Calculated properties

HSE06 hybrid DFT run on tetragonal Fe8Al (space group I4/mmm), neutral oxygen interstitial defect, supercell of 27 atoms, under aluminum-rich conditions (remark: doubtful: it includes the strain energy of another functional's geometry) finished: defect formation energy = -1.2 eV
MS1 run on orthorhombic Si11C (space group Pmm2), neutral silicon vacancy (site 3 of 7), supercell of 48 atoms, under silicon-rich conditions (remark: doubtful: it includes the strain energy of another functional's geometry) finished: defect formation energy = 3.6 eV
HSE06 hybrid DFT run on monoclinic CsLiCdO2 (space group C2/m), neutral hydrogen interstitial defect, 30-atom simulation cell, with respect to the elemental phases (remark: doubtful: it includes the strain energy of another functional's geometry) finished: defect formation energy = 1.0 eV
GAM run on Au6Zn8Sn (space group R-3), neutral N interstitial, 30-atom cell, from the pure elements (remark: doubtful: it includes the strain energy of another functional's geometry) finished: defect formation energy = 1.5 eV
DFT (PBEsol) run on V7Ge (space group I4/mmm), neutral Ge-on-V antisite (site 2 of 3), 32-atom cell, Ge-rich finished: defect formation energy = -1.6 eV
MACE-MPA-0 (machine-learned potential) run on orthorhombic Rb2As3 (space group Fmmm), neutral copper interstitial defect, supercell of 30 atoms, under rubidium-rich conditions (remark: doubtful) finished: defect formation energy = 1.0 eV
r2SCAN meta-GGA run on tetragonal MoCoPt14 (space group P4/mmm), neutral platinum vacancy (site 5 of 5), 32-atom simulation cell, with respect to the elemental phases finished: defect formation energy = 1.2 eV
vdW-DF2 run on rhombohedral NaRhSe2 (space group R-3m), neutral selenium antisite on the rhodium site, 28-atom simulation cell, with respect to the elemental phases (remark: doubtful: it includes the strain energy of another functional's geometry) finished: defect formation energy = 2.6 eV
PET-OMat-S (machine-learned potential) run on RhIn4 (space group P2/m), neutral In interstitial, 30-atom cell, In-rich finished: defect formation energy = 0.1 eV
SCAN+rVV10 run on monoclinic TiAl7 (space group C2/m), neutral aluminum vacancy (site 4 of 4), supercell of 32 atoms, under aluminum-rich conditions (remark: doubtful: it includes the strain energy of another functional's geometry) finished: defect formation energy = 1.8 eV
DFT (PBEsol) run on tetragonal Mg3La4Ag (space group P4/mmm), neutral lanthanum vacancy (14-fold site), 32-atom simulation cell, with respect to the elemental phases finished: defect formation energy = 1.4 eV
SevenNet-l3i5 (machine-learned potential) run on orthorhombic TaW3S8 (space group Imm2), neutral tungsten vacancy (site 1 of 2), 24-atom simulation cell, with respect to the elemental phases (remark: doubtful: it includes the strain energy of another functional's geometry) finished: defect formation energy = 4.6 eV
r2SCAN meta-GGA run on IrNi3Si2 (space group Pmc21), neutral Si vacancy (next to 4 Ir and 5 Ni), 24-atom cell, from the pure elements finished: defect formation energy = 3.1 eV
r²SCAN+rVV10 run on trigonal RbNiInCl6 (space group P312), neutral indium self-interstitial, 27-atom simulation cell, with respect to the elemental phases (remark: doubtful: it includes the strain energy of another functional's geometry) finished: defect formation energy = 1.0 eV
optB88-vdW run on Ca2Pt4NiGe3 (space group P-4m2), neutral H interstitial, 30-atom cell, from the pure elements (remark: doubtful: it includes the strain energy of another functional's geometry) finished: defect formation energy = 0.1 eV
optB88-vdW run on orthorhombic CsNa2Bi (space group Pmmn), neutral sodium vacancy, 32-atom simulation cell, with respect to the elemental phases (remark: doubtful: it includes the strain energy of another functional's geometry) finished: defect formation energy = 1.0 eV
BLYP run on Mg3Y3RhAgCu (space group P3), neutral Mg vacancy, 27-atom cell, from the pure elements (remark: doubtful: it includes the strain energy of another functional's geometry) finished: defect formation energy = 1.1 eV
DFT (PBEsol) run on In6N5As (space group P3m1), neutral N vacancy (site 2 of 5), 36-atom cell, from the pure elements finished: defect formation energy = 1.8 eV
DFT-LDA run on rhombohedral MgCr3Fe2O8 (space group R3m), neutral iron vacancy (6-fold site), 28-atom simulation cell, with respect to the elemental phases (remark: doubtful: it includes the strain energy of another functional's geometry) finished: defect formation energy = 0.8 eV
r2SCAN meta-GGA run on monoclinic ordered Hf0.25Zr0.75TiN (space group Pm), neutral nitrogen vacancy (next to 5 Ti and 1 Zr), 24-atom simulation cell, with respect to the elemental phases finished: defect formation energy = 4.3 eV
BEEF-vdW run on trigonal Ti2MnTe6 (space group P-3m1), neutral titanium antisite on the manganese site, 36-atom simulation cell, with respect to the elemental phases (remark: doubtful: it includes the strain energy of another functional's geometry) finished: defect formation energy = -1.1 eV
r2SCAN meta-GGA run on ScTeS (space group Cmcm), neutral Sc vacancy, 36-atom cell, from the pure elements (remark: doubtful) finished: defect formation energy = 4.1 eV
DFT-LDA run on monoclinic ordered In0.25Ga0.75P0.875As0.125 (space group Cm), neutral indium vacancy (next to 4 P), 32-atom simulation cell, with respect to the elemental phases (remark: doubtful: it includes the strain energy of another functional's geometry) finished: defect formation energy = 3.8 eV
r2SCAN meta-GGA run on Mg2RhAu (space group P4/mmm), neutral Rh vacancy, 32-atom cell, from the pure elements finished: defect formation energy = 1.5 eV
r2SCAN meta-GGA run on tetragonal LaAl2Si2 (space group I4/mmm), neutral aluminum vacancy, 45-atom simulation cell, with respect to the elemental phases (remark: doubtful) finished: defect formation energy = -0.1 eV
MACE-MPA-0 (machine-learned potential) run on RuRhAl12 (space group Amm2), neutral Rh-on-Al antisite (next to 10 Al and 1 Ru), 28-atom cell, from the pure elements finished: defect formation energy = -1.9 eV
DFT (PBEsol) run on monoclinic WCu4 (space group Pm), neutral oxygen interstitial defect, supercell of 30 atoms, under copper-rich conditions finished: defect formation energy = -2.1 eV
DFT (PBEsol) run on tetragonal ordered Zr3In0.75Ga0.25 (space group P4/mmm), neutral zirconium antisite on the indium site (site 1 of 2), 32-atom simulation cell, with respect to the elemental phases finished: defect formation energy = 1.8 eV
PET-OMAD-S (machine-learned potential) run on triclinic Ti5Cu2Al3 (space group P-1), neutral titanium antisite on the aluminum site (next to 3 Al, 1 Cu and 8 Ti), 30-atom simulation cell, with respect to the elemental phases finished: defect formation energy = 0.9 eV
DFT (PBEsol) run on triclinic RbGaF3 (space group P1), neutral copper interstitial defect, 30-atom simulation cell, with respect to the elemental phases (remark: doubtful: two programs disagree under PBEsol) finished: defect formation energy = 2.7 eV
MACE-MPA-0 (machine-learned potential) run on cubic ThFe4P12 (space group Im-3), neutral phosphorus antisite on the iron site, 34-atom simulation cell, with respect to the elemental phases finished: defect formation energy = 2.7 eV
TPSS run on tetragonal ordered Cd0.25Hg0.25Zn0.5S (space group I-4), neutral mercury vacancy, 32-atom simulation cell, with respect to the elemental phases (remark: doubtful: it includes the strain energy of another functional's geometry) finished: defect formation energy = 2.6 eV